Computed values

Formula  Case  Method  Remark  Result
(111) slab in vacuum with 8 cation layers cut from bulk rhombohedral HfO<sub>2</sub> (space group R3)  indexed on a 5.1 × 5.1 × 5.1 Å cell, bare, faces named by its polarization as cut  LDA on r2SCAN+rVV10 geometries  not checked against measurements; the film left that phase as it relaxed, and what it became depends on the search  excess energy per surface area (mean of both faces, relative to the crystal) 0.995 J/m²; energy relative to the bulk monoclinic (P21/c) phase 353.9 meV per cation; vacuum level at the polarization's positive face minus that at its negative face -3.33 eV
nonpolar o-phase (Pbcn) ZrO<sub>2</sub> (100) film with 6 layers of metal ions and vacuum on both sides  indexed on a 5.0 × 5.6 × 5.2 Å cell, at -1.5% biaxial strain, bare  r2SCAN+rVV10  not checked against measurements; the Pbcn crystal isn't quite a minimum; the film left that phase as it relaxed, and what it became depends on the search  excess energy per surface area (mean of both faces, relative to the equally strained crystal) 1.569 J/m²; energy relative to the bulk monoclinic (P21/c) phase without strain 602.3 meV per cation; magnitude of the difference between its faces' vacuum levels 0.01 eV
Pca2_1 Hf<sub>0.5</sub>Zr<sub>0.5</sub>O<sub>2</sub> (001) slab in vacuum (6 cation layers)  polar axis c, Hf and Zr in alternate planes, with 2 × (F⁻ added on the positive face and O replaced by F on the negative face) per 26 Å² cell, faces named by its polarization as cut  r2SCAN+rVV10  not checked against measurements; the film left that phase as it relaxed, and what it became depends on the search  excess energy per surface area (mean of both faces, relative to the crystal and free HF and H2O at 0 K) -0.024 J/m²; energy relative to the bulk monoclinic (P21/c) phase and free HF and H2O at 0 K 32.7 meV per cation; vacuum level at the polarization's positive face minus that at its negative face 0.01 eV